r2SCAN predicts that the Fe-Co-Al compound Fe$_3$CoAl$_4$ in P4/mmm has a nearest neighbours (Co–Al) of 2.44 Å and a nearest neighbours (Fe–Al) of 2.56 Å. r2SCAN predicts that O$_6$SnTeZn in P321 has a mean Bader charge (Zn) of 1.45 e, a mean Bader charge (Sn) of 2.61 e, a mean Bader charge (Te) of 3.45 e and a mean Bader charge (O) of -1.25 e. r2SCAN+U predicts that the potassium cobalt oxide K$_6$Co$_2$O$_7$ in P2$_1$/c has a largest spin moment within a sphere of 2.91 μB and a best other order less best altermagnet of -150 meV per magnetic atom. r2SCAN+U predicts that the yttrium magnesium vanadium oxide Y$_4$MgV$_3$O$_{12}$ in P$\bar{1}$ has a gap slope with pressure of -15.8 meV/GPa, a calculated gap slope with log volume of 2.92 eV, a calculated least direct gap slope with log volume of 3.13 eV, a log moment slope with log volume of 0.30 and a hydrostatic bulk modulus of 185 GPa. r2SCAN+U predicts that the zinc vanadium fluoride ZnVF$_5$ in P2$_1$/c has a net magnetic moment of 0.29 μB/atom. r2SCAN+U+rVV10 predicts that Cl$_6$Cs$_2$GeMn in Fm$\bar{3}$m has an electron density of states mass of 1.2 m_e, an effective density of conduction states at 300 K of 3.2e+19 per cm³, a distance to the next conduction band of its spin of 0.48 eV, a hole mass of 1.2 m_e, a hole density of states mass of 2.5 m_e and an effective density of valence states at 300 K of 9.8e+19 per cm³. r2SCAN shifted to the HSE06 gap predicts that the barium niobium oxide BaNb$_2$O$_6$ in P$\bar{3}$1m has a refractive index at long wavelengths of 2.00, an electronic permittivity of 4.02, a refractive index at 589 nm of 2.05, a birefringence at long wavelengths of 0.087, a birefringence at 589 nm of 0.097 and a Abbe number of 30. r2SCAN predicts that ZrIrSn in P-62m has an interband ε2 (0.5 eV) of 3.8, an interband ε2 (0.75 eV) of 8.7, an interband ε2 (1 eV) of 13, an interband ε2 (1.25 eV) of 19, an interband ε2 (1.5 eV) of 22 and an interband ε2 (2 eV) of 20. r2SCAN+U gives Rb2MoOF5 in I4mm a field gradient Vzz (Rb) of -0.78 ×10²¹ V/m², a field gradient's asymmetry (Rb) of 0.15, a quadrupole coupling size (Rb) of 2.51 MHz, a highest NQR line (Rb) of 1.26 MHz, a field gradient Vzz (Mo) of -2.58 ×10²¹ V/m² and a field gradient's asymmetry (Mo) of 0.00. r2SCAN+rVV10 gives Ag$_5$Br$_5$Cl$_2$ in P$\bar{1}$ a net magnetic moment of 0.08 μB/atom. r2SCAN predicts that Ta2Nb in P-3m1 has a unscreened plasma energy of free electrons of 6.87 eV, a lowest plasmon of 21.79 eV, a plasmonic quality −ε1/ε2 at 633 nm of 0.41, a sunlight absorbed by an opaque piece of 32 %, a daylight through a 10 nm film of 36 % and a width of hyperbolic range of 0.00 eV. r2SCAN gives NaGdAs2O7 in C2 a formation energy of -2.12 eV/atom. r2SCAN+U predicts that Cu2VO4(OH) in P212121 has an electrons per atom (filled shells, H 1s) of 0.3 and a band centre from the valence band top (filled shells, H 1s) of -6.86 eV. r2SCAN gives the thorium uranium sulfide ThU$_3$S$_4$ in Cmmm a formation energy of -1.83 eV/atom. r2SCAN predicts that the iron gallium boride Fe$_6$GaB$_2$ in Immm has an electrons per atom (filled shells, Fe 3d) of 6.7, a band centre from the Fermi level (filled shells, Fe 3d) of -2.89 eV, an electrons per atom (filled shells, Ga 4s) of 1.3, a band centre from the Fermi level (filled shells, Ga 4s) of -7.98 eV, an electrons per atom (filled shells, Ga 4p) of 2.7 and a band centre from the Fermi level (filled shells, Ga 4p) of -4.20 eV. r2SCAN gives the lanthanum cobalt phosphide LaCoP in I4$_1$md a mean Bader charge (La) of 1.51 e, a mean Bader charge (Co) of -0.20 e and a mean Bader charge (P) of -1.32 e.